Calculated properties

* BeLi₆O₄ (P-4m2, no. 115): DFT (r2SCAN) net magnetic moment μ 0.00 μB per atom
* BeBr₄Zn (I-4, no. 82): DFT (r2SCAN) ρ 3.90 g/cm3, energy relative to competing phases 4 meV per atom, atomization energy per atom 2.86 eV per atom